Computed values

ωB97X-D3(BJ) run on the gas-phase protolysis Ni(dmap)2 + N2H4 → Ni(NH2NH)(dmap) + Hdmap, Hdmap: 1-dimethylamino-2-propanol, dmap: 1-dimethylamino-2-propoxide finished: Ni–O bond distance (reacting bond, first reactant) = 1.84 Å, Ni–O Mayer bond order in the first reactant (reacting bond) = 1.19, Hirshfeld charge of Ni in the first reactant = 0.17 e, internuclear distance of the reacting H–N bond in the second reactant = 1.02 Å, MBO(H–N) for the reacting bond in the second reactant = 0.99